Relaxed structures from a DFT study of S on O's site in ZrO2 (P21/c); on the O site with 3 Zr at a mean 2.09 Å

They can include metastable forms, forms that only their symmetry keeps from distorting, and reference structures, such as a clean host or a free molecule. Many lattices were held, and may come from another functional. Learned potentials proposed many of the starting structures, and made any amorphous part.

A supercell with the defect (95 O, 1 S and 48 Zr atoms, charge +3, net moment 1 μB), relaxed in HSE06:
144
Lattice="-4.2917 -10.4497 -5.2508 4.2917 -10.4497 5.2508 -11.1685 5.2249 5.2802" pbc="T T T"
Zr -3.366 -10.225 -3.698
O -4.943 -9.097 -2.744
O -4.486 -11.795 -2.514
O -4.511 -6.561 -2.499
O -7.754 -9.531 -1.86
O -2.597 -14.777 -1.84
O -2.631 -9.574 -1.814
O -2.678 -4.441 -1.755
Zr -6.06 -10.671 -1.537
Zr -6.107 -5.451 -1.495
Zr -3.807 -13.284 -1.106
Zr -8.973 -8.072 -1.084
Zr -3.83 -8.064 -1.081
O -2.102 -17.421 -0.808
O -2.072 -12.192 -0.79
O -7.258 -12.143 -0.777
O -2.093 -6.962 -0.821
O -12.434 -6.929 -0.777
O -7.292 -6.92 -0.748
O -0.202 -19.621 -0.092
O -5.372 -14.408 -0.117
O -0.091 -14.412 -0.089
O -10.538 -9.178 -0.092
O -5.392 -9.189 -0.127
O -0.27 -9.161 -0.117
O -5.413 -3.971 -0.093
O -10.545 -3.943 -0.101
O -0.234 -3.946 -0.148
O -4.914 -11.727 0.11
O -10.099 -6.493 0.146
O -4.936 -6.5 0.122
O -3.034 -13.99 0.781
O -8.205 -8.757 0.805
O -3.068 -8.711 0.799
O -13.355 -3.478 0.844
O -8.197 -3.546 0.793
O -3.061 -3.47 0.783
Zr -1.387 -18.087 1.112
Zr -6.473 -12.823 1.109
Zr -1.389 -12.84 1.127
Zr -11.65 -7.62 1.112
Zr -6.501 -7.624 1.117
Zr -1.377 -7.562 1.088
Zr -11.63 -2.389 1.126
Zr -6.501 -2.419 1.137
Zr -1.325 -2.41 1.101
Zr -4.259 -15.462 1.532
Zr -4.261 -10.233 1.502
Zr 0.716 -10.135 1.501
Zr -9.398 -5.005 1.544
Zr -4.25 -4.998 1.532
Zr 0.916 -5.016 1.524
Zr -4.255 0.198 1.536
Zr 0.819 -15.592 1.599
Zr -9.404 -10.224 1.56
O -2.576 -11.353 1.825
O -2.534 -6.081 1.822
O -2.518 -0.903 1.798
O -2.552 -16.597 1.855
O -7.697 -11.334 1.876
O -7.733 -6.189 1.93
O -12.832 -6.118 1.865
O -7.678 -0.928 1.886
O -5.819 -14.333 2.512
O -0.678 -14.324 2.528
O -10.96 -9.095 2.539
O -5.808 -9.106 2.501
O -0.682 -9.052 2.504
O -10.961 -3.896 2.536
O -5.818 -3.892 2.532
O -0.645 -3.871 2.493
O -5.816 1.331 2.521
O -5.356 -11.792 2.747
O -5.352 -6.558 2.736
O -0.2 -6.549 2.748
O -5.362 -17.023 2.763
O -10.505 -11.779 2.795
O -0.337 -11.72 2.792
O -10.508 -6.573 2.794
O -10.513 -1.36 2.762
O -5.349 -1.347 2.783
O 1.72 -9.655 3.292
O -8.641 -14.768 3.447
O -3.487 -14.769 3.413
O -3.482 -9.553 3.395
O -8.611 -4.305 3.413
O -3.476 -4.321 3.426
O -8.611 -9.477 3.52
O -8.615 0.883 3.451
Zr -6.915 -15.895 3.747
Zr -6.906 -10.671 3.721
Zr -12.099 -5.442 3.747
Zr -6.912 -5.416 3.737
Zr -1.755 -5.428 3.731
Zr -12.073 -10.671 3.76
Zr -1.832 -10.68 3.778
Zr -12.069 -0.23 3.755
Zr -6.909 -0.23 3.776
Zr -9.846 -7.999 4.139
Zr -4.591 -8.04 4.087
Zr -4.691 -13.291 4.16
Zr 0.394 -13.286 4.184
Zr -9.789 -13.241 4.192
Zr 0.475 -8.057 4.15
Zr -9.823 -2.845 4.168
Zr -4.661 -2.824 4.168
Zr -9.812 2.376 4.177
O 2.203 -12.14 4.334
O -2.908 -6.959 4.441
O -8.107 -12.15 4.483
O -2.996 -12.161 4.504
O -8.134 -1.725 4.51
O -8.122 -6.836 4.706
O -6.19 -9.164 5.11
O -1.083 -9.197 5.138
O -6.232 -3.949 5.168
O -5.641 -6.459 5.335
O -0.65 -11.754 5.409
O -10.975 -11.75 5.424
O -5.782 -11.707 5.383
O -10.926 -6.485 5.446
O -0.604 -6.521 5.377
O -10.94 -1.268 5.398
O -5.8 -1.264 5.42
O -10.944 3.97 5.388
O 1.266 -8.797 5.977
O -9.048 -3.634 6.044
O -9.068 1.711 6.047
O -3.916 -8.724 6.051
O -3.893 -3.477 6.063
O -9.026 -8.595 6.288
Zr -6.979 -7.672 6.258
Zr -2.19 -7.626 6.372
Zr -7.364 -2.398 6.378
Zr -5.042 -10.276 6.805
Zr -5.052 -4.947 6.798
O -8.537 -11.279 7.066
O -3.394 -6.117 7.097
O -8.554 -0.919 7.125
S -9.168 -7.504 7.499
O -6.601 -9.109 7.758
O -6.691 -3.878 7.804
O -6.314 -6.498 7.937
Zr -7.678 -5.321 9.102
